DFT results

With r²SCAN+rVV10, we obtain for an N atom (in C7H12HfN; bonded to 2 C and Hf; accepting an H bond from O) of the adsorbed product of the step O-Hf(C5H5)(NMe2)2* + H2 → O-HfH(C5H5)(NMe2)* + HNMe2 (earlier: HfCp(NMe2)3 binds at O-H and loses NMe2 as HNMe2) on α-cristobalite SiO2(101) with 4.9 single silanols per nm² (coverage 0.61 per nm²) (remark: the product may have lower forms) a distance from N to its nearest bonded C neighbour of 1.45 Å, a longest N–C bond length of 1.46 Å, a N–Hf bond length of 2.06 Å, a length of the hydrogen bond accepted from oxygen, measured between H and the acceptor of 1.75 Å and a vertical offset Δz from the highest non-H atom of the pre-adsorption surface of 1.8 Å.